Computed values

DFT (r2SCAN) gives MgCu5Ge2 in P4/mmm, no. 123 a nearest-neighbour spacing d(Cu–Cu) of 2.52 Å, a dNN(Cu–Ge) of 2.52 Å and a dNN(Mg–Cu) of 2.67 Å.
DFT (r2SCAN) predicts that Ca3C3S in P1, no. 1 has a nearest-neighbour spacing d(C–C) of 1.32 Å, a dNN(Ca–C) of 2.49 Å and a dNN(Ca–S) of 2.75 Å.